crystal & symmetry & case & method & remark & computed energy gap [eV] \\
\hline
Nb$_{4}$MnRuIr$_{6}$ & C2/m & - & HSE06 & - & 0.00 \\
Pb$_{3}$Sn$_{2}$S$_{3}$Se$_{2}$ & I4mm & - & GAM & - & 0.35 \\
LaInOSe2 & P4/nmm & - & r2SCAN & - & 1.18 \\
Mg$_{2}$Ga(10$\bar{1}$0) surface & R32 & d$_{slab}$ = 7.7 Å & HSE12 & - & 0.00 \\
TiMo6 & Fmmm & (100) surface, 6.3 Å film & HSE06 & - & 0.00 \\
Sr2PbO4-type Cd$_{2}$SnO$_{4}$(110) surface & - & d$_{slab}$ = 9.7 Å & HISS & - & 2.13 \\
AuO(110) surface & P2$_{1}$/c & d$_{slab}$ = 7.8 Å & HSE06 & - & 0.73 \\
Ba$_{3}$SrPd$_{4}$Te$_{4}$ & C2 & - & r2SCAN & - & 0.51 \\
TaAuAl & P4/nmm & - & PBEsol & - & 0.00 \\
Nb$_{6}$WMo$_{5}$(001) surface & Immm & d$_{slab}$ = 20.3 Å & BEEF-vdW & - & 0.00 \\
Ba2HfSe4 & P21/m & - & HSE06 & - & 3.00 \\
Nb2Rh & I4/mcm & - & r²SCAN-L & - & 0.00 \\
K$_{2}$VCl$_{3}$F(010) surface & Immm & d$_{slab}$ = 12.2 Å & HSE12s & not the ground state & 3.59 \\
CaPd2GeSi & I4mm & (100) surface, 4.2 Å film & HSE06 & - & 0.00 \\
Ti$_{3}$AuAl$_{2}$(100) surface & Cmmm & d$_{slab}$ = 3.9 Å & HSE06 & - & 0.00 \\
WRuGe2 & Fm-3m & - & HSEsol+SOC & - & 0.00 \\